Calculated properties

Compound; System; Functional; Magnetic moment within the departing fragment's atomic spheres (at 13.65 fs) [μB]; Magnetic moment within the departing fragment's atomic spheres (at 24.95 fs) [μB]; Magnetic moment within the departing fragment's atomic spheres (at 39.68 fs) [μB]; Magnetic moment within the departing fragment's atomic spheres (at 55.91 fs) [μB]; Magnetic moment within the departing fragment's atomic spheres (at 73.56 fs) [μB]; Magnetic moment within the departing fragment's atomic spheres (at 95.94 fs) [μB]
reconstructed bare monoclinic HfO2(001) with O then replaced by 2 F at 0.9 per nm²; recoil ejection of HfF from the surface, outward-normal kick to the whole HfF group incl. shared ligands, 5 Hf-O and 1 F-Hf bonds to the surface, Hf 1.20 Å below the highest atom, 1.06 nm² cell, 0 K, one trajectory, 18.98 eV recoil, departing fragment = kicked atoms plus ligands that stayed on them, minus any that broke away; r2SCAN molecular dynamics; 0.00; 0.00; 0.00; 0.00; 0.00; 0.00